compound & system & functional & remark & binding energy, positive = bound, referenced to 2 separate H interstitial atoms 6.9 Å into the amorphous InGaZn4O7, at E_F = E_C(a-InGaZn4O7) [eV] \\
\hline
O-deficient site (V_O) with 2 H added, close to the a-Al2O3/a-InGaZn4O7 interface & 2.2 angstroms inside the InGaZn4O7 (amorphous) from interface 1 & DFT-HSE06 & one site in one model; not checked against measurements & -0.95 \\